DFT results

WMnO4 (I41/a) / r2SCAN+U / smaller of the donor d-orbital contribution to the VBM and the acceptor d-orbital contribution to the CBM 42 %
Pb2CoWO6 (C2/m) / r2SCAN+U / smaller of the donor d-orbital contribution to the VBM and the acceptor d-orbital contribution to the CBM 52 %
VCoKO4 (I-4) / r2SCAN+U / smaller of the donor d-orbital contribution to the VBM and the acceptor d-orbital contribution to the CBM 56 %
CoWO4·H2O (P-1) / r2SCAN+U / smaller of the donor d-orbital contribution to the VBM and the acceptor d-orbital contribution to the CBM 10 %
NbAg2KSe4 (Ama2) / r2SCAN+rVV10 / smaller of the donor d-orbital contribution to the VBM and the acceptor d-orbital contribution to the CBM 18 %
VCoNaSiO6 (C2) / r2SCAN+U / smaller of the donor d-orbital contribution to the VBM and the acceptor d-orbital contribution to the CBM 66 %
LaMn2TaO6 (P21) / r2SCAN+U / smaller of the donor d-orbital contribution to the VBM and the acceptor d-orbital contribution to the CBM 49 %
VMnLa2O6 (P21/c) / r2SCAN+U / smaller of the donor d-orbital contribution to the VBM and the acceptor d-orbital contribution to the CBM 32 %
Nb2ThMnO8 (C2) / r2SCAN+U / smaller of the donor d-orbital contribution to the VBM and the acceptor d-orbital contribution to the CBM 37 %
TaMnO3F (Pc) / r2SCAN+U / smaller of the donor d-orbital contribution to the VBM and the acceptor d-orbital contribution to the CBM 56 %